Simulation summary

formula	space group	system	theory	distance between P and its nearest neighbor Zn in the +1 charge state [Å]	distance between P and its nearest neighbor Se in the 0 charge state [Å]	distance between P and its nearest neighbor Zn in the -1 charge state [Å]
MgZn3Se4	P-43m	interstitial P, an ordered alloy	r2SCAN	2.25	2.18	2.27